Calculated properties

1. wolframite-type VInO$_4$, substitutional P on the In site (P$_\text{In}$), 1 out of 4: HSE (remark: doubtful) theoretical largest energy gap near the Fermi level 1.829 eV
2. Nb$_2$Li$_6$O$_7$ (P$\bar{1}$, no. 2), substitutional P on the O site (P$_\text{O}$) (site 3 of 4), 7.14% P doping: vdW-DF3-opt2 theoretical largest energy gap near the Fermi level 1.019 eV, theoretical HOMO-LUMO energy gap ΔE$_{HL}$ 0.000 eV
3. ordered Sc$_{0.5}$In$_{0.5}$N (C2/c, no. 15), substitutional Si on the N site (Si$_\text{N}$) (next to 3 In and 3 Sc), 1 out of 16: r2SCAN+D3(BJ) theoretical largest energy gap near the Fermi level 0.548 eV, theoretical HOMO-LUMO energy gap ΔE$_{HL}$ 0.000 eV
4. Cd3Hg3Se2Te4 (P1): HSE theoretical largest energy gap near the Fermi level 0.835 eV, theoretical HOMO-LUMO energy gap ΔE$_{HL}$ 0.835 eV
5. H$_4$CdCN$_2$OCl$_2$ (P$\bar{1}$, no. 2), substitutional Se on the O site (Se$_\text{O}$), 1 out of 4: revM06 theoretical largest energy gap near the Fermi level 5.567 eV, theoretical HOMO-LUMO energy gap ΔE$_{HL}$ 5.567 eV
6. In$_3$Sc$_2$YN$_6$ (Pmm2, no. 25): N12 theoretical largest energy gap near the Fermi level 1.263 eV, theoretical HOMO-LUMO energy gap ΔE$_{HL}$ 1.263 eV
7. β-TeI (C2/m, no. 12), neutral I antisite on the Te site (I$_\text{Te}$) (3-fold site), periodic cell with 24 atoms: PBEsol+D3 theoretical largest energy gap near the Fermi level 0.448 eV, theoretical HOMO-LUMO energy gap ΔE$_{HL}$ 0.000 eV [experimental value: undoped TeI (β, C2/m): band gap = 0.78 eV (single crystal, thermal gap from conductivity, electrical conductivity vs temperature)]
8. HfLi$_2$Cs$_2$Se$_4$ (C222, no. 21): HISS theoretical largest energy gap near the Fermi level 3.961 eV, theoretical HOMO-LUMO energy gap ΔE$_{HL}$ 3.961 eV
9. SnGe3Si10 (Cm), P substituting for Ge (site 1 of 3), 1 in 6: r2SCAN+rVV10+SOC theoretical largest energy gap near the Fermi level 0.298 eV, theoretical HOMO-LUMO energy gap ΔE$_{HL}$ 0.000 eV
10. AgPd$_2$S$_3$ (P$\bar{3}$m1, no. 164), neutral Pd vacancy defect (Vac$_\text{Pd}$) (6-fold site), periodic cell with 36 atoms: WC theoretical largest energy gap near the Fermi level 0.266 eV, theoretical HOMO-LUMO energy gap ΔE$_{HL}$ 0.000 eV
11. SrCaMgPAs (Cmc21): LMBJ theoretical largest energy gap near the Fermi level 1.666 eV, theoretical HOMO-LUMO energy gap ΔE$_{HL}$ 1.666 eV
12. VNbTi$_2$O$_8$ (Immm, no. 71), substitutional Zr on the Ti site (Zr$_\text{Ti}$), 1 out of 8: HSE (remark: doubtful) theoretical largest energy gap near the Fermi level 2.142 eV